Simulation summary

monoclinic C10H10I4N2Zn [P2_1/c] by CAM-B3LYP => calculated energy band gap 4.83 eV
As7PS12 [Pm] by HSE06+D3 => calculated energy band gap 1.72 eV
tetragonal Ba3HfGeO7 [I4mm] by DFT-PBEsol => calculated energy band gap 2.44 eV
tetragonal SrMnZnSb [P4/nmm] by HISS (remark: not the ground state; doubtful: it relaxed to a cell whose proportions differ from the given one's by over 8%) => calculated energy band gap 0.00 eV
trigonal Ti3PtS8 [P-3m1] by HSE06+D3 => calculated energy band gap 0.80 eV
orthorhombic BeHgSi2N4 [C222] by DFT-r2SCAN => calculated energy band gap 0.00 eV
Mn4SnSb3 [P-6m2], spins parallel by DFT-r2SCAN => calculated energy band gap 0.00 eV
trigonal Ba2Ag6In [P-3m1] by DFT-HSE06 => calculated energy band gap 0.00 eV
orthorhombic Y2TiFe3Ge4 [C222] by DFT-r2SCAN => calculated energy band gap 0.00 eV
ZnIn2GeO6 [R3], -2.4% uniaxial strain along [0001] by DFT-HSE06 => calculated energy band gap 3.29 eV
rhombohedral CaP2GeO6 [R-3], keeping the CaB2GeO6 lattice by DFT-PBEsol (remark: doubtful: the cells may be in different spin or electronic states, so their differences needn't come from the stated change) => calculated energy band gap 3.19 eV
Pt2In3 [P-3m1], -1.5% uniaxial strain along [0001] by vdW-DF-cx => calculated energy band gap 0.00 eV
In2AlGaS4 [P1] by DFT-HSE06 => calculated energy band gap 1.15 eV
Mg4SnO5 [I4] by DFT-HSE06 => calculated energy band gap 3.37 eV
monoclinic Si2H8N2 [P2_1/c] by r²SCAN+D3(BJ) => calculated energy band gap 3.22 eV
La2Pt4InPb3 [P-4m2] by DFT-PBEsol => calculated energy band gap 0.00 eV